Calculated properties

RhPS (P213), at 600 K
functional: DFT-r2SCAN
ω at 50% κ_ph accumulation (100 nm grains): 115 cm⁻¹
ω at 90% κ_ph accumulation (100 nm grains): 273 cm⁻¹

cubic barium disilicide (P4_332, No. 212), at a temperature of 300 K
functional: DFT-r2SCAN
ω at 50% κ_ph accumulation (100 nm grains): 56 cm⁻¹
ω at 90% κ_ph accumulation (100 nm grains): 196 cm⁻¹

monoclinic KYSiS4 (P2_1, No. 4), at a temperature of 600 K
functional: DFT-r2SCAN
ω at 50% κ_ph accumulation (100 nm grains): 41 cm⁻¹
ω at 90% κ_ph accumulation (100 nm grains): 197 cm⁻¹

tetragonal ordered Mg0.5Cd0.5SnAs2 (I-4, No. 82), at a temperature of 300 K
functional: r²SCAN+rVV10
ω at 50% κ_ph accumulation (100 nm grains): 44 cm⁻¹
ω at 90% κ_ph accumulation (100 nm grains): 105 cm⁻¹

Zr2RuPtBi2 (I-42d), at 300 K
functional: DFT-r2SCAN
ω at 50% κ_ph accumulation (100 nm grains): 57 cm⁻¹
ω at 90% κ_ph accumulation (100 nm grains): 109 cm⁻¹

tetragonal PtGaO4 (I4_1md, No. 109), at a temperature of 300 K
functional: DFT-r2SCAN
ω at 50% κ_ph accumulation (100 nm grains): 111 cm⁻¹
ω at 90% κ_ph accumulation (100 nm grains): 209 cm⁻¹

MgCd4Te5 (I-4m2), at 300 K
functional: r²SCAN+rVV10
ω at 50% κ_ph accumulation (100 nm grains): 32 cm⁻¹
ω at 90% κ_ph accumulation (100 nm grains): 87 cm⁻¹

monoclinic Dy4B6O15 (C2/c, No. 15), at a temperature of 600 K
functional: DFT-r2SCAN
ω at 50% κ_ph accumulation (100 nm grains): 70 cm⁻¹
ω at 90% κ_ph accumulation (100 nm grains): 643 cm⁻¹